DFT results

rev-vdW-DF2//r²SCAN+rVV10 gives HfI4 adsorbed on a full inhibitor layer of bis(dimethylamino)dimethylsilane (bound by SiMe2(NMe2)2 + H* → SiC4H12N* + C2H7N; 1.7 per nm²), less one molecule per cell, on a-HfO2 slab with 6.7 surface OH per nm² (surface cell area 1.19 nm²) (remark: not checked against measurements; one patch of a glass that a learned potential made) a molecular adsorption energy, E(surface + molecule) − E(surface) − E(molecule) of -1.06 eV.